{"compound": "low quartz (silicon(IV) oxide)", "system": "interstitial copper atom (Cu_i), net spin 1 μB at charge 0 and 0 μB at charge -1, in a metastable form at charge -1", "method": "r2SCAN", "remark": "one charge is never the lowest (negative U)", "mass-weighted displacement ΔQ between the charge states (0/-1) [amu^½ Å]": 3.36, "largest displacement of an atom between the charge states (0/-1) [Å]": 0.27}
{"compound": "α-aluminum(III) oxide", "system": "aluminum-site iridium (Ir_Al), net spin 0 μB at charge 0 and 1 μB at charge -1", "method": "HISS", "mass-weighted displacement ΔQ between the charge states (0/-1) [amu^½ Å]": 1.86, "largest displacement of an atom between the charge states (0/-1) [Å]": 0.24}
{"compound": "monoclinic hafnium(IV) oxide", "system": "hydrogen–zirconium complex (H_i–Zr_Hf), net spin 0 μB at charge +1 and 1 μB at charge 0", "method": "HISS", "remark": "one charge is never the lowest (negative U)", "mass-weighted displacement ΔQ between the charge states (+1/0) [amu^½ Å]": 1.80, "largest displacement of an atom between the charge states (+1/0) [Å]": 0.17}
{"compound": "4H-SiC", "space_group": "P63mc", "system": "Cl on C's site next to a vacancy of C, on the hexagonal site of C and the hexagonal site of C, net spin 0 μB at charge +1 and 1 μB at charge 0", "method": "DD-r²SCAN", "mass-weighted displacement ΔQ between the charge states (+1/0) [amu^½ Å]": 1.52, "largest displacement of an atom between the charge states (+1/0) [Å]": 0.26}
{"compound": "wurtzite GaN", "space_group": "P63mc", "system": "F on N's site, net spin 0 μB at charge +2 and 1 μB at charge +1", "method": "HISS", "remark": "one charge is never the lowest (negative U)", "mass-weighted displacement ΔQ between the charge states (+2/+1) [amu^½ Å]": 3.39, "largest displacement of an atom between the charge states (+2/+1) [Å]": 0.67}
{"compound": "diamond-cubic germanium", "system": "substitutional osmium impurity (Os_Ge), net spin 0 μB at charge 0 and 1 μB at charge -1", "method": "DD-r²SCAN", "remark": "one charge would lose its carrier to a band", "mass-weighted displacement ΔQ between the charge states (0/-1) [amu^½ Å]": 2.24, "largest displacement of an atom between the charge states (0/-1) [Å]": 0.09}
{"compound": "β-trisilicon tetranitride", "system": "interstitial rhodium atom (Rh_i), net spin 1 μB at charge -2 and 0 μB at charge -3", "method": "r2SCAN", "remark": "one charge is never the lowest (negative U); the same atoms are lower as another defect", "mass-weighted displacement ΔQ between the charge states (-2/-3) [amu^½ Å]": 1.92, "largest displacement of an atom between the charge states (-2/-3) [Å]": 0.25}
{"compound": "elemental silicon-I", "system": "carbon-vacancy complex (V_Si–C_Si), net spin 1 μB at charge -1 and 0 μB at charge -2", "method": "r2SCAN", "remark": "the spin is unsure; one charge would lose its carrier to a band", "mass-weighted displacement ΔQ between the charge states (-1/-2) [amu^½ Å]": 4.00, "largest displacement of an atom between the charge states (-1/-2) [Å]": 0.40}
{"compound": "indium gallium zinc oxide (InGaZnO4)", "space_group": "P2/m, monoclinic", "system": "gallium-site iridium (Ir_Ga), with its cations ordered, net spin 0 μB at charge +2 and 1 μB at charge +1", "method": "r2SCAN", "mass-weighted displacement ΔQ between the charge states (+2/+1) [amu^½ Å]": 2.91, "largest displacement of an atom between the charge states (+2/+1) [Å]": 0.18}